DFT results

Compound & Space group & Case & Functional & Remark & Result \\
\hline
triclinic ScV₂O₆ & P1 & temperature: 300 & Boltzmann equation in r2SCAN+U & - & average phonon linewidth-to-frequency ratio at room temperature from the Boltzmann transport equation with r2SCAN+U 2.60 %; relative contribution of phonon coherences to the lattice thermal conductivity at room temperature (BTE, r2SCAN+U) 17.00 % \\
wurtzite-derived magnesium germanium nitride & - & - & Boltzmann equation in the hybrid HSE06 & - & relative coherence contribution to the lattice thermal conductivity at room temperature (BTE, HSE06) 0.43 %; κL anisotropy (max/min) at room temperature from the HSE06 phonon BTE 1.08; phonon thermal conductivity κph in the direction where it is lowest, from the Boltzmann equation with HSE06 at room temperature 64.21 W m⁻¹ K⁻¹; HSE06 mean relative line width of the phonon modes at room temperature from the Peierls-Boltzmann equation 0.40 %; κl,avg (HSE06, T = 300 K) 67.0 W m⁻¹ K⁻¹ \\
orthorhombic BaSb₂O(BO₃)₂ & Pnma & - & derived from a symmetry test for piezoelectricity & - & figure of merit for sensing in a substrate-clamped film 0.0 GV/m \\
tetragonal ordered ZnSe₀.₅S₀.₅ & P4̄m2 & - & r2SCAN+rVV10 & - & compression modulus 74 GPa \\
hexagonal Sc₂SbTe & P6₃/mmc & - & r2SCAN+rVV10 & - & shear modulus of elasticity 43 GPa; tensile modulus 107 GPa \\
cubic La₄Te₃ & I4̄3d & (110) surface plane & r²SCAN & - & surface formation energy 0.8 J/m^2 \\
cubic SrPd & Pm3̄m & spin-orbit: if heavy & isotropic Eliashberg theory in r2SCAN & - & r2SCAN-based isotropic Migdal–Eliashberg critical temperature corrected for spin-orbit interaction where applicable 0.0 K \\
rhombohedral YHfZr₂N₄ & R3m & (011̄8) surface plane & r²SCAN & - & surface formation energy 1.5 J/m^2 \\
defect spinel Zn₂Ti₃O₈ & - & (100) surface plane & r²SCAN & - & surface formation energy 1.0 J/m^2 \\
orthorhombic BaMg₅Au₃ & Cmcm & (113) surface plane & r²SCAN & perhaps lowered by a distortion & surface formation energy 0.8 J/m^2 \\
tetragonal CaAg₂Ge₂ & I4/mmm & - & r²SCAN & - & mass per unit volume 6.55 g/cc; energy above the lowest-energy combination of other phases 14 meV atom⁻¹; atomization energy per atom 3.44 eV/atom; DOS at the Fermi level 0.26 per eV per atom \\
tetragonal LaCu₂Ge₂ & I4/mmm & - & r²SCAN & - & electrical resistivity due to phonon scattering at room temperature in the direction of highest conductivity (r²SCAN plus any spin-orbit coupling correction) 12.82 micro-ohm cm \\
YMoO3 & Pnma & - & r2SCAN+U & - & average linear thermal expansivity at room temperature from a full QHA calculation with r2SCAN+U 8.1 10⁻⁶/K; proportion of the positive part of the thermal expansion coefficient α at room temperature cancelled by phonons with Grüneisen parameter γ < 0, from r2SCAN with a Hubbard U correction 0.00 %; r2SCAN+U minimum linear CTE over all directions at room temperature 0.4 10⁻⁶/K; maximum eigenvalue of the thermal expansion tensor at room temperature calculated with r²SCAN+U 17.8 10⁻⁶/K \\
trigonal BiPtSbO₆ & P3̄1c & - & r2SCAN+rVV10 & - & formation energy per atom -1.3 eV/atom \\
hexagonal ScNi₆Ge₆ & P6/mmm & - & r²SCAN & - & formation energy per atom -0.4 eV/atom \\
tetragonal Sc₃TiNi₄ & P4/mmm & - & r2SCAN, for the best-conducting or the mean polarisation & above a zero of ε1 at 1.99 eV that is too damped to count & lowest plasmon energy (best-conducting or mean polarization) 14.28 eV \\
rhombohedral GeSiTe₃ & R3̄ & temperature: 300 & r2SCAN+rVV10 & - & maximum directional lattice thermal conductivity at room temperature from the Boltzmann transport equation with r2SCAN 1.07 W m⁻¹ K⁻¹; isotopically pure average lattice thermal conductivity at room temperature (r2SCAN, BTE) 0.88 W m⁻¹ K⁻¹; fractional four-phonon contribution to the inverse lifetime of heat-carrying phonons at room temperature from Boltzmann transport theory at the r2SCAN level 17.0 %; phonon MFP at 50% of cumulative κL at room temperature from the Boltzmann transport equation with r2SCAN 15.3 nm; a-axis lattice thermal conductivity at room temperature (r2SCAN, phonon BTE) 1.07 W m⁻¹ K⁻¹; lattice thermal conductivity along the b axis at room temperature (BTE, r2SCAN) 1.07 W m⁻¹ K⁻¹ \\
monoclinic Ho₃Sc₂S₇ & Cm & - & PBEsol & - & shear modulus of elasticity 46 GPa; tensile modulus 118 GPa \\
half-Heusler TiPtSn & F4̄3m & (111) surface plane & r²SCAN & - & surface formation energy 1.6 J/m^2 \\
InGeTe3 & R-3 & - & r²SCAN & - & formation energy per atom -0.3 eV/atom \\
SrGeTeO6 & P312 & - & HSE06 & - & computed minimum vertical gap between the valence and conduction bands 5.43 eV; mass per unit volume 5.25 g/cc; energy above the lowest-energy combination of other phases -64 meV atom⁻¹ \\
AgCu2AsTe4 & I-42m & (001) surface & r²SCAN & - & surface formation energy 0.4 J/m^2 \\
orthorhombic Cd₃BeS₄ & Pmn2₁ & - & r²SCAN & - & formation energy per atom -0.9 eV/atom \\
monoclinic Cu₂MgIn₂S₅ & Cm & - & ensemble Monte Carlo (on r2SCAN's valleys corrected by HSE06) & - & (v_peak − vd(2E_peak))/v_peak for electrons 24 %; electron peak velocity v_peak 1.75 10⁷ cm/s; electric field to reach 90% of the maximum electron drift velocity 29 kV/cm; μe along the field (Monte Carlo) 920 cm² V⁻¹ s⁻¹; threshold field Eth for peak electron velocity 41 kV/cm; average energy per electron in an electric field of 100 kV/cm 0.656 eV \\